Computed values

r2SCAN+rVV10, with faces that a learned potential relaxed and DFT didn't gives Cu2GaBSe4 (I-4) an E_f (5 nm NP, from slabs relaxed by MLIP, not DFT) of -0.280 eV per atom.

r2SCAN+rVV10, with faces that a learned potential relaxed and DFT didn't gives CsGaS3 (P21/c) an E_f (5 nm NP, from slabs relaxed by MLIP, not DFT) of -0.948 eV per atom.

r2SCAN, with faces that a learned potential relaxed and DFT didn't predicts that Zr5N2 (C2/c) has an E_f (5 nm NP, from slabs relaxed by MLIP, not DFT) of -0.864 eV per atom.

r2SCAN, with faces that a learned potential relaxed and DFT didn't predicts that ScZr3Sb2 (I4mm) has an E_f (5 nm NP, from slabs relaxed by MLIP, not DFT) of -0.513 eV per atom.

r2SCAN+rVV10, with faces that a learned potential relaxed and DFT didn't gives TlAs (P63mc) an E_f (5 nm NP, from slabs relaxed by MLIP, not DFT) of 0.218 eV per atom.

r2SCAN, with faces that a learned potential relaxed and DFT didn't predicts that Y8Si11 (Imm2) has an E_f (5 nm NP, from slabs relaxed by MLIP, not DFT) of -0.567 eV per atom.

r2SCAN, with faces that a learned potential relaxed and DFT didn't predicts that Ca2V3O8 (C2/m) has an E_f (5 nm NP, from slabs relaxed by MLIP, not DFT) of -2.839 eV per atom.

r2SCAN+rVV10, with faces that a learned potential relaxed and DFT didn't predicts that DyWB4 (Pbam) has an E_f (5 nm NP, from slabs relaxed by MLIP, not DFT) of -0.432 eV per atom.